First-principles data

Calculations on Ca1 Ge6 N8 (Imm2) with DFT-r2SCAN (remark: doubtful) yield an electron band mass of 0.73 m_0.
With PBE+D3, we obtain for β-Si3N4 (P63/m) an electron band mass of 0.50 m_0. As measured, Si3N4 (amorphous) has an electron mass of 0.5 m_e (film, approximate value).
Calculations on LaScAl2O6 (P4/nbm) with DFT-PBEsol yield an electron band mass of 0.80 m_0.
With DFT-PBE, we obtain for Ge1 O4 Si1 (C222$_1$) (+2% uniaxial strain along [001]) an electron band mass of 0.53 m_0.
With DFT-PBEsol, we obtain for Al5 As2 P1 Sb2 (R3m) (on the lattice of Ga5PAs2Sb2) an electron band mass of 0.34 m_0.
Calculations on S1 Se2 Zn3 (P3m1) (-0.5% uniaxial strain along [1-100]) with DFT (LDA) yield an electron band mass of 0.11 m_0.
With DFT-PBEsol, we obtain for otavite (cadmium carbonate) (R$\bar{3}$c) (-1.5% biaxial strain in the (10-10) plane) an electron band mass of 0.59 m_0.
Calculations on Al2 Bi1 La1 O6 (I$\bar{4}$2m) (+1.5% uniaxial strain along [100], other dimensions held) with DFT (LDA) yield an electron band mass of 0.28 m_0.
Calculations on Hf1 O8 Ti2 Zr1 (C2/m) (+0.5% biaxial strain in the (100) plane) with DFT-PBEsol (remark: doubtful) yield an electron band mass of 0.94 m_0.
With DFT-PBEsol, we obtain for Ge1 O8 Ti3 (R3m) an electron band mass of 1.27 m_0.
With DFT-PBE, we obtain for zinc-blende copper(I) bromide an electron band mass of 0.12 m_0. In the lab, it shows an electron mass of 0.25 m_e (cubic (Td), single crystal).
Calculations on Br8 Cd1 Li3 Na3 (C2/m) (+1.5% biaxial strain in the (100) plane, other dimensions held) with PW91 yield an electron band mass of 0.40 m_0.
With DFT (LDA), we obtain for Al1 Ga1 O3 (Cm) (-1% biaxial strain in the (010) plane) an electron band mass of 0.31 m_0.
With GLLB-SC, we obtain for Ge3 Hf3 N8 (P$\bar{6}$) an electron band mass of 0.34 m_0.
Calculations on Hf2 Li6 Se7 (C2/c) with DFT-PBE yield an electron band mass of 1.25 m_0.
Calculations on zinc-blende SiGe (-1% uniaxial strain along [111]) with DFT (LDA) (remark: doubtful: the k-points may have missed a band edge, or a crossing of bands) yield an electron band mass of 0.27 m_0.
With DFT-PBE, we obtain for S5 Sn1 W1 (C2) (remark: doubtful: the gap is so narrow that the bands may be inverted) an electron band mass of 0.23 m_0.
With DFT-PBE, we obtain for Mg1 O7 Zn6 (Cm) (+1% biaxial strain in the (001) plane) an electron band mass of 0.17 m_0.
With DFT (LDA), we obtain for Ga1 In1 S1 Se1 (Pm) (+1.5% uniaxial strain along [100], other dimensions held) an electron band mass of 0.08 m_0.
Calculations on Al1 In3 O6 (R3) (+1.6% biaxial strain in the (0001) plane) with DFT-PBEsol yield an electron band mass of 0.19 m_0.
With DFT-PBEsol, we obtain for NaYGe2O6 (P4/mmm) (at 8 GPa) an electron band mass of 0.24 m_0.
With PW91, we obtain for Hf1 Se2 Sn1 Te2 (C2) (+1.5% uniaxial strain along [100]) an electron band mass of 0.60 m_0.
Calculations on Ge1 O4 Te1 (Cmmm) with mBJ yield an electron band mass of 0.83 m_0.
Calculations on α-germanium nitride (-1% biaxial strain in the (10-10) plane) with DFT-PBEsol yield an electron band mass of 0.26 m_0.